First-principles data

* manganese aluminum (MnAl) (Pm-3m): HSE06 calculated E_gap 0.00 eV